First-principles data

[HSE12+SOC] Mo4C3 (R-3m): calculated VBM–CBM gap = 0.00 eV
[rVV10] LiVBr₄ (No. 10), parallel (FM) spin order: net magnetization = 0.33 μ_B/atom
[DFT-PBEsol] Al₃SbO₇ (No. 160): elastic Debye temperature θD = 585.8 K
[rev-vdW-DF2] W₃S₂Se₂Te₂ (No. 156), external pressure of 1.5 GPa: electron band mass = 0.56 m₀
[DFT (r2SCAN)] KNaCdSnS₄ (No. 82), strained +0.75% in shear between [100] and [001]: orientationally averaged effective hole mass (harmonic average) = 0.963 m₀, E_strained − E_unstrained = 0.070 meV per atom, σ_shear = 0.107 GPa
[DFT-PBEsol] Pb₄CdS₃Se₂ (No. 160): E_form = -0.53 eV per atom
[MACE-MPA-0 (machine-learned potential)] TiRu₂Al₅ (No. 47): E_form = -0.43 eV per atom
[AM05] ScHfFeGe2 (C2/m): calculated VBM–CBM gap = 0.00 eV
[MS-PBEl] Nb₃W₅ (No. 229), (001) in-plane biaxial strain of -1.2%: density of states within about 0.2 eV of the Fermi energy = 0.457 states/eV per atom
[hybrid DFT (HSE06)] MnC₁₈N₅H₁₆O₄ (No. 2), +4.5% strain along [001], no Poisson relaxation: calculated VBM–CBM gap = 2.80 eV
[HSEsol] SrAg₂Pb₂ (No. 129): calculated VBM–CBM gap = 0.00 eV
[DFT-PBEsol] Sr₃Rh₇Cu₂ (No. 166): E_form = -0.13 eV per atom
[MACE-MPA-0 (machine-learned potential)] Pd₂Bi (No. 36), in the Pd₂Sb lattice: bulk modulus B = 162 GPa
[DFT (r2SCAN)] TiVN₂ (No. 166), (0001) in-plane biaxial strain of -2.25%: unit cell dimension a = 2.891 Å, unit cell dimension c = 29.31 Å, crystal density = 5.956 g/cm³, nearest-neighbor distance averaged over all atoms = 2.058 Å, min. N–1NN distance = 2.040 Å, d_max from N to its first coordination shell = 2.095 Å
[hybrid DFT (HSE06)] antifluorite Mg2Ge (Fm-3m), +2% uniaxial strain along [001], other dimensions held: energy at which optical absorption first reaches 10 per micrometre = 2.192 eV, R(589 nm) = 43.86 %, refractive index at 589 nm = 4.907, extinction coefficient at 589 nm = 0.260, refractive index at 193 nm = 0.662, extinction coefficient at 193 nm = 2.309; vs measured: unstrained Mg2Ge (Fm-3m): refractive index 3.73
[DFT-PBEsol] SrPbMgH₆ (No. 156): volume per atom = 11.8 Å³ per atom
[DFT-PBEsol] CoIr₂Pd₂ (No. 139): spin polarisation in the vicinity of the Fermi level = -7.20 %, maximum spin magnetic moment on a single atom = 0.841 Bohr magnetons
[hybrid DFT (HSE06)] ordered PtSe₀.₅S₀.₅ (No. 123): calculated VBM–CBM gap = 0.00 eV
[rVV10] ruthenium(III) iodide (No. 12): volume per atom = 33.2 Å³ per atom
[r2SCANh] CaCoS₂O₈ (No. 12): maximum spin magnetic moment on a single atom = 2.772 Bohr magnetons
[PET-OMAD-S (machine-learned potential)] Ga₅AlN₂As₄ (No. 8): E_form = -0.24 eV per atom
[DFT (r2SCAN)] Ca₃SbBrCl₂ (No. 123): E_form = -2.10 eV per atom
[DFT (r2SCAN)] Ir₄AgCu (No. 38), -1.2% axial strain in the [010] direction: volume per atom = 14.2 Å³ per atom
[r2SCAN+D3(BJ)] Ti2AsPSe8 (C2/m), -2.4% biaxial strain in the (001) plane: density of states within about 0.4 eV of the Fermi energy = 0.328 states/eV per atom, E_strained − E_unstrained = 6.694 meV per atom, mean in-plane stress σ∥ (positive = tensile) = -2.087 GPa
[DFT-PBEsol] MgPb₃Sn₂Te₆ (No. 156): E_form = -0.41 eV per atom
[rev-vdW-DF2] LiZnCl₃ (No. 36): orientationally averaged effective hole mass (harmonic average) = 1.311 m₀
[PET-OMat-S (machine-learned potential)] PdPtAu7 (P-31m): volume per atom = 17.3 Å³ per atom
[MACE-MPA-0 (machine-learned potential)] Ag₂AlInSTe₃ (No. 1): bulk modulus B = 40 GPa
[DFT (r2SCAN)] NaLiRu2S6 (C2): mean first-shell distance at the S site = 2.421 Å
[DFT (r2SCAN)] VSn₂ (No. 70): density of states within about 0.4 eV of the Fermi energy = 0.645 states/eV per atom, E − E(P6422) = -181.7 meV per atom
[DFT (r2SCAN)] bismuth dioxide (No. 15), (100) in-plane biaxial strain of -1.5% (remark: doubtful): orientationally averaged effective hole mass (harmonic average) = 2.107 m₀
[mBEEF] potassium hexafluorouranate(IV) (No. 189) (remark: doubtful: it includes the strain energy of another functional's geometry): E_form = -3.51 eV per atom